Q: What does rVV10 give for Sc on the Ta site in rhombohedral TaS2 (tantalum(IV) sulfide) [R-3m] (substituted fraction x = 1/8)?
A: The density of states N(E) averaged over approximately EF ± 0.4 eV is 0.420 states/eV per atom.

Q: What does r2SCAN give for neutral antisite Hf on the Sc sublattice in monoclinic ScHf2ZrN4 [P2/m] (cell size N_atoms = 32)?
A: The mean outward displacement of first-shell atoms from the defect site is -0.011 Å and the greatest distance moved by any host atom is 0.025 Å.

Task: estimate the PBEsol result for a neutral Ga vacancy (site 1 of 2) in Ga2NAs [Pmc21] (32-atom cell, from the pure elements).
Answer: energy of formation 2.31 eV

Q: What does r2SCAN give for the (110) surface of monoclinic Na2Tl3Br5 [C2/m] (8.4 Å thin film)?
A: The E_vac − E_CBM is 2.30 eV.

Q: What does optB86b-vdW give for rhombohedral KIrS2 [R3m]?
A: The mh* (harmonic average over directions) is 0.993 m_e.

Task: estimate the HSE06 result for vanadium on the Al site in rhombohedral BiAlO3 (7.14% V-doped).
Answer: net spin magnetic moment per cell 2 Bohr magnetons and largest single-site spin moment (m_max) 1.827 Bohr magnetons

Task: estimate the PBEsol result for Au on the Ni site (site 2 of 2) in hexagonal Pt2Ni3Cu5 [P-6m2] (16.7% Au-doped).
Answer: density of states N(E) averaged over approximately EF ± 0.4 eV 0.914 states/eV per atom and largest single-site spin moment (m_max) 0.217 Bohr magnetons

Q: What does r2SCAN give for Cd3STe2 [Imm2]?
A: The lattice parameter along the a axis is 4.479 Å, the cell length b is 13.46 Å and the c-axis length is 6.296 Å.